First-principles data

gaseous PdCpH⁻, doublet, anion of: (cyclopentadienyl)hydridopalladium
functional: ωB97X-D3(BJ)
shortest Pd-C distance (center to ligand): 2.442 Å
longest Pd-C distance (center to ligand): 2.668 Å
Pd-H distance (center to ligand): 1.606 Å
Cp-Pd-H angle: 146 degrees